First-principles data

Compound, Space group, System, Method, Remark, Result
PdNiGe, "P4/nmm, no. 129", "N_i×, periodic cell with 24 atoms", DFT-PBEsol, -, DOS near EF (about ±0.4 eV) 0.424 states/eV per atom
CuAg5Al9, "C2, no. 5", -, PET-OMAD-S (machine-learned potential), -, shear modulus (VRH average) 34.72 GPa; Young's modulus (Voigt–Reuss–Hill average) 93.14 GPa; max. Γ phonon freq. (computed cell) 315.2 1/cm; Ag2Al3–Cu2Al3 mixing energy (Immm endmembers as reference) 9.049 meV/atom; ν_VRH 0.341; polycrystalline longitudinal elastic wave velocity vl 4.928 km s⁻¹
Ti3B3N(001) slab, "Cmcm, no. 63", 6.0-Å-thick slab, r²SCAN+D3(BJ)-ATM, -, specific surface energy 3.7 J/m^2
TiNbO4, Pmma, "(100) surface, 5.8 Å film", DFT-HSE06, -, calculated Eg 0.7 eV
Hf4Ta11NbC12, "R3m, no. 160", -, r²SCAN+SOC, -, DOS near EF (about ±0.4 eV) 0.369 states/eV per atom
Ba6PdAu2Ag, R3, "neutral Ba vacancy (site 2 of 2), 30-atom cell, from the pure elements", PET-OMat-S (machine-learned potential), -, formation enthalpy 1.4 eV
Ca3SbBr3, "Pm-3m, no. 221", "Sb_Br×, periodic cell with 28 atoms", HISS, -, calculated E_LUMO − E_HOMO 0.000 eV; M_tot per cell 2 μ_B; largest local spin magnetic moment μ_spin 0.930 μ_B
rhombohedral Bi2Te3, "R-3m, no. 166", "freestanding sheet, number of layers: 3", r²SCAN+D3(BJ), -, average electron effective mass 0.10 m_0
CoNi4Cu3, "P2/m, no. 10", "Va_Cu× (next to 2 Co, 3 Cu and 7 Ni), relative to the pure elements, supercell of 32 atoms", DFT-HSE06, doubtful: it includes the strain energy of another functional's geometry, formation enthalpy -0.1 eV
Au5Cu(010) slab, "Cmmm, no. 65", 12.2-Å-thick slab, SOGGA, doubtful, DOS near EF (about ±0.2 eV) 0.271 states/eV per atom
Au5Zn2Al2(001) slab, "C2/m, no. 12", 20.7-Å-thick slab, vdW-DF2, -, DOS near EF (about ±0.2 eV) 0.269 states/eV per atom
Ba2Au5As3, "P-4m2, no. 115", "Kr_i×, periodic cell with 30 atoms", HSEsol, -, DOS near EF (about ±0.4 eV) 0.234 states/eV per atom
SrPtAuSn2, -, "thin (100)-oriented layer, approximately 9 Å thick, indexed in the ordered unit cell, with In on the outermost Sn sites", mBEEF, doubtful, DOS near EF (about ±0.2 eV) 0.489 states/eV per atom
TiIrGe, Pnma, "(001) surface, 7.3 Å film", DFT-PBEsol, -, specific surface energy 2.3 J/m^2
AgInSn(110) slab, "F-43m, no. 216", 9.3-Å-thick slab, DFT-r2SCAN, -, DOS near EF (about ±0.2 eV) 0.322 states/eV per atom
Rb2TiCl4Br2, "I4/mmm, no. 139", -, r²SCAN+D3(BJ)-ATM, doubtful, average electron effective mass 2.26 m_0